C16H12F2N2O (space group No. 2) was studied in r²SCAN+rVV10, where its energy separation ΔE to the next valence band equals 0.27 eV. Within r²SCAN+rVV10, BiAgKCl5 (space group No. 15) is found to have an energy separation ΔE to the next valence band of 0.02 eV. ZrCuRbSe2S (space group No. 63) was studied in DFT-r2SCAN, where its energy separation ΔE to the next valence band equals 0.28 eV. Within r²SCAN+rVV10, C9H13N3O4 (space group No. 2) is found to have an energy separation ΔE to the next valence band of 0.06 eV. C4H8CdCl2N8 (space group P21/c) was studied in r²SCAN+rVV10, where its energy separation ΔE to the next valence band equals 0.03 eV. Within DFT-r2SCAN, Au2Na4AsP (space group No. 38) is found to have an energy separation ΔE to the next valence band of 0.05 eV. Within r²SCAN+rVV10, K10O3I4 (space group No. 139) is found to have an energy separation ΔE to the next valence band of 0.00 eV. Ac2PH2Br (space group P-3m1) was studied in DFT-r2SCAN, where its energy separation ΔE to the next valence band equals 0.34 eV. Within DFT-r2SCAN, Pb2O3 (space group No. 167) is found to have an energy separation ΔE to the next valence band of 0.00 eV. Na2MoO6Se (space group No. 198) was studied in DFT-r2SCAN, where its energy separation ΔE to the next valence band equals 0.00 eV. TaK2CsTe4 (space group No. 121) was studied in r²SCAN+rVV10, where its energy separation ΔE to the next valence band equals 0.14 eV. CaVAsO6 (space group P-31c) was studied in DFT-r2SCAN, where its energy separation ΔE to the next valence band equals 0.00 eV.